Simulation summary

We ran mBEEF on Co2Ir6RhTi3 (P2/m) (remark: doubtful: it includes the strain energy of another functional's geometry) and found that its energy of mixing from Ti3RhCo8 and Ti3RhIr8 in the P2/m structure is 5.465 meV/atom.